compound; method; remark; reaction energy at infinite separation of the adsorbed species [eV]
the reaction Mo(C6H6)* → Mo(cyclo[CCHCHCHCHCH])* + H* on Mo(321); rev-vdW-DF2; this method puts whole depositions too far uphill; -0.37
surface reaction CHCHCCHO(ads) + O(ads) → CHCHCCO(ads) + OH(ads) on Ru(10-15); optB88-vdW//rev-vdW-DF2; not checked against measurements; 0.39